Ti3SnO8 (Cmmm)
functional: HSE06
net spin moment: 0.00 μB per atom

In₂CdCo (P4₂/mnm, No. 136)
functional: r2SCAN+rVV10
remark: the magnetic order is undecided
net spin moment: 0.00 μB per atom

Sb₂Se (P-3m1, No. 164)
functional: r2SCAN+D4
net spin moment: 0.00 μB per atom

spinel ZnFe2O4 (Fd-3m)
functional: r2SCAN
net spin moment: 0.00 μB per atom

BaMg2O3 (Cmc21)
functional: HSE06
net spin moment: 0.00 μB per atom

Ti₈CN₇ (Fm-3m, No. 225)
functional: PBEsol
net spin moment: 0.00 μB per atom

SrB2S4 (P21/c)
functional: r2SCAN
net spin moment: 0.00 μB per atom

Zr2C (R-3m)
functional: r2SCAN
net spin moment: 0.00 μB per atom

BiGa3Nb12O36 (Cm)
functional: r2SCANh
net spin moment: 0.00 μB per atom

Co₄Fe₃Si (R-3m, No. 166)
functional: r2SCAN
net spin moment: 1.96 μB per atom

EuCsAsSe₃ (P2₁/c, No. 14)
functional: r2SCAN+rVV10
remark: the magnetic order is undecided
net spin moment: 1.17 μB per atom

Ga₄Mg₇Sm₃ (C2/m, No. 12)
functional: r2SCAN
remark: 4f moments left out
net spin moment: 0.00 μB per atom

TaBe12 (I4/mmm)
functional: r2SCAN
net spin moment: 0.00 μB per atom

Sc₂(CN₂)₃ (scandium carbodiimide) (R-3c, No. 167)
functional: r2SCANh
net spin moment: 0.00 μB per atom

Ga₇PdAg₈O₁₆ (C2/m, No. 12)
functional: r2SCAN
net spin moment: 0.00 μB per atom

Sc3Ga2Ge3 (I4cm)
functional: r2SCAN
net spin moment: 0.00 μB per atom